Simulation summary

copper indium selenide (CuIn$_{3}$Se$_{5}$) (P1) | an optimally tuned hybrid (PBE-based, with a spin-orbit correction) | calculated difference between the minimum direct gap and the fundamental gap with the optimally tuned hybrid functional 0.00 eV
ZrMo8O26 (P-1) | an optimally tuned hybrid (PBE-based, with a spin-orbit correction) | calculated difference between the minimum direct gap and the fundamental gap with the optimally tuned hybrid functional 0.00 eV